crystal  space group  system  functional  remark  result
OH-terminated α-cristobalite SiO2(101) with 4.9 single Si-OH groups per nm²  -  band of the bend of OH bonded to Hf and Si (one mode per cell) at the reacting site after the step Hf-O-H* + GaMe3 → Hf-O-GaMe2* + CH4 (earlier: HfCl4 binds at O-H and loses Cl as HCl, then H2O replaces the grafted group's Cl with OH, releasing HCl (three times)), cell covering 1.6 square nanometres  rev-vdW-DF2  such values missed their lab check in r2SCAN+rVV10; the product may have lower forms  vibrational frequency in the harmonic approximation 961 1/cm
H interstitial in the interfacial region of Al2O3 on In-terminated (001) InP  -  9.1 Å into the InP from interface 1, the upper cation-terminated (001) face of InP against Al2O3, bonded to 1 P at charge +1, bonded to 1 In at charge -1, Fermi level at the VBM of InP, against H2 molecules  HSE06  one site in one model; its depth differs with its charge; not checked against measurements  E_f (q = -1) 2.71 eV
a-InZnO (In:Zn = 1:2)  -  Zn atom (bonded to 4 O; to 5 O without the defect; 3.29 Å from the defect) at an O vacancy holding two H (charge 0; as two H on metals; the missing O was bonded to 1 In and 3 Zn; nearest metals Zn at 1.9 Å, Zn at 2.0 Å, In at 2.1 Å, Zn at 2.7 Å and Zn at 2.9 Å)  HSE06 on r²SCAN geometries  such values missed their lab check; a learned potential made the glass  ⁶⁷Zn quadrupole coupling C_Q (eQV_zz/h) 20.1 MHz
bare Mo(110)  -  O atom (bonded to C and Ti, and to Mo of the surface; one of 4 alike) of intact adsorbed Ti(OMe)4, coverage 0.89 per nm²  r²SCAN on r²SCAN+rVV10 geometries  -  ground-state partial charge on O from Bader analysis -1.21 e; Q_Bader of O (final state, incl. core-hole charge) -0.76 e; Bader electrons gained by the adsorbate upon core-hole creation (overestimates the charge transfer) 0.61; highest minus lowest initial-state O 1s core-level shift (CLS) among like atoms 0.08 eV
hydroxylated monoclinic ZrO2(-111), with 4.5 bridging OH per nm²  -  Hf atom (in C16H41HfN4; bonded to 4 N, and to O of the surface) of reacted Hf(NEt2)4 (turned into C16H41HfN4 (with H from the slab, on O)), coverage 0.56 per nm²  r²SCAN ΔSCF on r²SCAN+rVV10 geometries  not checked against measurements; other products may be lower; less sure for a transition metal in a compound  core-level Hf 4f7/2 binding-energy shift (relative to Hf bonded to 4 N in gaseous Hf(NEt2)4) 0.02 eV; initial-state part of the Hf 4f7/2 shift (relative to Hf bonded to 4 N in gaseous Hf(NEt2)4) 0.80 eV; final-state (screening) part of the Hf 4f7/2 shift (relative to Hf bonded to 4 N in gaseous Hf(NEt2)4) -0.78 eV
diamond cubic silicon  Fd-3m  Zn substitutional complexed with a C substitutional, most stable configuration of each charge state  HSE06  -  lowest diagonal component of the elastic dipole tensor in its principal axes, for charge state -1 and a Fermi level at the valence band edge (positive if it swells the crystal) -18.9 eV; intermediate principal value of the force dipole tensor (elastic dipole, positive for dilation of the crystal) in the -1 charge state, EF at the valence band top -12.2 eV; P1 in the -1 charge state for EF = Ev (elastic dipole principal values ordered P1 ≥ P2 ≥ P3, positive for dilatation of the crystal) -8.6 eV
β-Si3N4(0001) with 6.0 OH and 6.0 NH per nm², after adsorbing 0.7 HCl per nm²  -  removal of one surface atom as NH3(g), 1.50 nm² cell  r²SCAN+rVV10  not checked against measurements; an upper bound; the starting surface has a lower form  energy cost of removal at the easiest site found, with any ligands abstracted from the surface 4.67 eV
a-InGaZnO (In:Ga:Zn = 5:1:6)  -  O atom (bonded to 1 In and 3 Zn; 3.07 Å from the defect) (the lower in coupling of 2 such) at an O vacancy (charge 0; the missing O was bonded to 4 Zn; nearest metals Zn at 1.5 Å, Zn at 1.6 Å, Zn at 1.7 Å, Zn at 2.9 Å and Zn at 3.2 Å)  r2SCAN  such values missed their lab check; a learned potential made the glass  ¹⁷O quadrupole coupling C_Q (eQV_zz/h) -2.46 MHz; asymmetry parameter η of the electric field gradient tensor 0.30
Si dangling bond (backed by two Si and one O) with added S near the interface of SiO2 on Si0.75Ge0.25(001) strained to Si  -  located in Si0.75Ge0.25, interface 2 at a distance of 0.8 Å  HSE06  one site in one model; the site was built around H, so may be tight; a lower structure may be missing; the passivant also bonds to other atoms; not checked against measurements  binding energy Eb referenced to an isolated S atom, positive for a bound state, with the defect charge unchanged at +1 3.10 eV; binding energy Eb referenced to an isolated S atom, positive for a bound state, with the defect charge unchanged at 0 2.97 eV; binding energy Eb referenced to an isolated S atom, positive for a bound state, with the defect charge unchanged at -1 3.69 eV; binding energy of S in the p-type limit (EF at the Si0.75Ge0.25 VBM, free-atom reference, positive if bound) 3.10 eV; binding energy relative to an isolated S atom with the Fermi level at midgap of Si0.75Ge0.25 (positive = bound) 3.09 eV; S binding energy Eb (free-atom reference, positive if bound, EF at the Si0.75Ge0.25 CBM) 3.55 eV
reaction 1/2 [ScCl3]2(g) + 12 Al(CH3)2Cl(g) → Al3Sc(s) + 6 Al(CH3)Cl2(g) + 3 AlCl(g) + 18 CH3(g)  -  -  rev-vdW-DF2  this method missed its lab check, putting depositions too far uphill  reaction energy from total electronic energies 37.91 eV; reaction free energy ΔG(T = 200 °C, pi = 1 bar for each gas) 27.32 eV; reaction free energy ΔG(T = 300 °C, pi = 1 bar for each gas) 25.47 eV; reaction free energy ΔG(T = 400 °C, pi = 1 bar for each gas) 23.63 eV
a-GaZnO (Ga:Zn = 2:1)  -  O atom (bonded to 2 Ga and 1 Zn; to 2 Ga without the defect; 3.46 Å from the defect) at an O vacancy holding one H (charge -1; as H on metal; the missing O was bonded to 2 Ga and 1 Zn; nearest metals Ga at 1.8 Å, Ga at 1.9 Å, Ga at 3.1 Å, Ga at 3.1 Å and Zn at 3.3 Å)  r2SCAN  not checked against measurements; a learned potential made the glass; metals trap two of the electrons; without the cell's charged background, about 0.2 eV higher per unit of positive charge; with the core hole its sign may differ  O 1s binding energy shift in the initial-state approximation, relative to the O mean in the pristine film 0.03 eV; change in the atom's initial-state O 1s binding energy on introducing the defect 0.34 eV
bare Ni(111)  -  ordered monolayer of the carboxylic acid C7HF5O2 (R-COOH → RCOO* + ½ H2, R = pentafluorophenyl)  BEEF-vdW on rev-vdW-DF2 geometries  not checked against measurements; a small difference, which magnifies errors  differential reaction energy per molecule from 2.75 to 3.21 molecules/nm² (negative = favorable) -1.3 eV; differential reaction energy per molecule from 3.21 to 3.85 molecules/nm² (negative = favorable) -1.6 eV
the reaction CH3OH* → CH3O* + H* on Ru(10-15) precovered with 1.2 dmbd per nm²  -  1.69 nm² cell, dmbd: 2,3-dimethylbutadiene  RPBE//rev-vdW-DF2  not checked against measurements  reaction energy with each species adsorbed separately -0.89 eV
regular Si-Si bond with added H and OH near the interface of SiO2 on Si(001) (model 3)  -  distance from interface 1 into the Si: 1.6 Å  HSE06  one site in one model; one charge is only metastable; a lower structure may be missing; its rebonding leaves an atom further out short of a bond; its depth differs with its charge; this method missed its lab check  ε(+1/0) − E_VBM, Si -0.28 eV
Pca2₁ ZrO2 with 6.25% Tm on cation sites, compensated by vacancies on 1.56% of O sites  -  σ = 0, single SQS configuration, Zr30Tm2O63  PBEsol  not checked against measurements  polycrystalline bulk modulus in the Hill approximation 204 GPa; polycrystalline shear modulus in the Hill approximation 95 GPa
Hf in place of one Si atom in the top plane of the Si/Ti-terminated C54-TiSi2(131) surface  -  axes a < b < c  r²SCAN+rVV10 on rescaled rev-vdW-DF2 geometries  the same calculation in rev-vdW-DF2 missed its lab check on pure metals  E_sub (Hf replacing Si, solid Hf and Si as references) 1.25 eV; E_seg (vs. equivalent site 4.6 Å deep, negative when this site is preferred) -0.01 eV
wurtzite GaN  P63mc  B on Ga's site next to a vacancy of Ga, charge -2, C1 symmetry, local vibrational mode: the 3rd highest of 5 found about its light atoms, in a phonon gap  HSE06 at r²SCAN's lattice  its lab check passed, but had no case like this; the defect has a further local mode, which wasn't calculated  vibrational frequency in the harmonic approximation 442 1/cm
a-InZnO (In:Zn = 1:1)  -  O atom (bonded to 1 In and 3 Zn; 2.98 Å from the defect) at an O vacancy (charge 0; the missing O was bonded to 1 In and 2 Zn; nearest metals In at 1.2 Å, Zn at 1.8 Å, Zn at 1.8 Å, In at 3.4 Å and Zn at 3.5 Å)  HSE06 on r²SCAN geometries  such values missed their lab check; a learned potential made the glass  ¹⁷O quadrupole coupling C_Q (eQV_zz/h) -1.27 MHz
single tungsten atom on the (0001) face of hafnium  -  -  PBEsol  functionals disagree on its spin  ΔEex (exchange with a surface atom) -1.604 eV
zinc-blende InP  F-43m  In on P's site, charge +2, spin 1, about C3v symmetry, nucleus: P with 4 In at 2.54 to 2.55 Å, 8.39 Å from the atom with the most spin, mean of 6 alike  PBEsol on HSE06 geometries  the ground state is unsure  N↑ − N↓ in the atom's Voronoi cell 0.017 electrons
a-InGaZnO (In:Ga:Zn = 1:4:1)  -  Ga atom (bonded to 4 O at 1.78 to 1.86 Å), sample 7, generated by quenching, no defect introduced  LAK on r²SCAN geometries  such values missed their lab check; a learned potential made the glass  C_Q(⁷¹Ga) 20.7 MHz
F + Al(CH3)3 → HF + Al(CH2)(CH3)2 (abstraction, gas phase)  -  -  PBE0-D3(BJ) on a saddle from the learned potential OrbMol-v2  not checked against measurements; DFT didn't confirm this saddle  doublet transition-state energy without ZPE, relative to the free reactants -182.4 kJ/mol
hydrogen-terminated 4H-SiC(0001) with a single Si–H bond on every outermost Si atom  -  F atom (in ClF, which has no bond to the surface; bonded to Cl) of reacted ClF3 (split into ClF (with no bond to the surface) and 2 × F (on Si)), at a coverage of 1.02/nm²  r²SCAN+rVV10  other products may be lower  F–Cl bond length 1.69 Å; z − z(top heavy atom of the adsorbate-free surface) 4.8 Å
cubic tantalum  Im-3m  Os diffusion by exchange with a vacancy, substitutional on the Ta site, paired with V_Ta  r2SCAN  not checked against measurements  3D migration barrier 2.32 eV; peak energy of the highest impurity–vacancy exchange step, measured from the most strongly bound impurity–vacancy pair 2.32 eV; solute–vacancy binding energy (positive = attractive) 0.29 eV
beta-Ga2O3  C2/m  Ir on Ga's site, in its lowest form at each charge  DD-r²SCAN  the supercell may bias an open shell's anisotropy; not checked against measurements  lowest diagonal component of the elastic dipole tensor in its principal axes, for charge state +1 and a Fermi level at the valence band edge (positive if it swells the crystal) 2.0 eV; intermediate principal value of the force dipole tensor (elastic dipole, positive for dilation of the crystal) in the +1 charge state, EF at the valence band top 4.1 eV; P1 in the +1 charge state for EF = Ev (elastic dipole principal values ordered P1 ≥ P2 ≥ P3, positive for dilatation of the crystal) 5.2 eV
gas-phase abstraction Rh(EtCp)(CO)2 + CH3 → Rh(cyclo[C(CHCH3)CHCHCHCH])(CO)2 + CH4  -  -  PBE0-D3(BJ)//ωB97X-D3(BJ)  the same calculation in ωB97M-V missed its lab check on transition metals' reaction enthalpies  heat of reaction ΔH at 298 K -76.1 kJ/mol
cubic ScAl  Pm-3m  Sb substituting for Sc, chemical potentials bounded by the elemental phases or spontaneous vacancy formation, competing compounds not considered  optB86b-vdW on r²SCAN geometries  not checked against measurements; may not be converged with the cell's size  solution energy of Sb under Sc-rich conditions, relative to bulk Sb 1.82 eV; solution energy of Sb under Al-rich conditions, relative to bulk Sb 0.86 eV
amorphous HfO2 bearing 6.7 fluorine atoms per square nanometer  -  surface Hf atom (bonded to 3 O and 3 F, and to O of the adsorbate; 2.7 Å below the adsorbate-free surface's top heavy atom) beside intact adsorbed CO2, at a coverage of 0.84/nm²  r²SCAN ΔSCF on r²SCAN+rVV10 geometries  its lab check passed, but had no case like this; one small patch, and a learned potential made the glass; the surface is metastable, as it has a lower form; its calibration, in a metal, may not carry over; a bond of the surface opens; less sure for a transition metal in a compound  binding energy Eb of the hafnium 4f7/2 level with respect to the vacuum level of the surface without adsorbates (calibrated to one measured line) 22.74 eV
the gas-phase silylation ZrF4 + SiHCl3 → Zr(SiCl3)F3 + HF  -  -  CCSD(T)//ωB97X-D3(BJ)  not checked against measurements; an atom bridges the metal and another atom in the product  heat of reaction ΔH at 298 K 215.9 kJ/mol
B2H6/hexagonal La2O3(0001) (clean)  -  molecularly adsorbed at 0.83 per nm²  r²SCAN+rVV10  at best metastable, as a reacted form is lower in r2SCAN+rVV10  slab deformation energy 0.02 eV; energy cost of distorting the adsorbate from its free geometry to its adsorbed geometry 0.00 eV; interaction term of the adsorption energy, with adsorbate and surface in their deformed geometries -0.39 eV; E_ads,nl (nonlocal dispersion part of the adsorption energy) -0.20 eV
a-InGaZnO (In:Ga:Zn = 2:3:1)  -  Ga atom (bonded to 4 O; 2.74 Å from the defect) at an O vacancy (charge +2; the missing O was bonded to 4 In; nearest metals In at 2.2 Å, In at 2.4 Å, In at 2.6 Å, Ga at 2.7 Å and In at 2.8 Å)  r2SCAN  such values missed their lab check; a learned potential made the glass  C_Q(⁷¹Ga) 18.7 MHz; asymmetry parameter η of the electric field gradient tensor 0.88
RhCl(PF3)2* on O-precovered Rh(111), 5.1 O nm⁻²  -  1.57 nm² of surface per periodic cell  optB88-vdW//rev-vdW-DF2  the same calculation in rev-vdW-DF2 missed its lab check on clean surfaces; it may split as it lands  change in adsorption energy relative to the clean surface (positive = weaker binding) 0.62 eV